At the HSE06 level, ordered SrAg2GaSn0.5Si0.5 (C2, no. 5) (remark: doubtful: the cell and its end members may not have kept one structure) shows a formation energy referenced to the Imm2 phases of SrAg2GaSn and SrAg2GaSi of -3.262 meV per atom.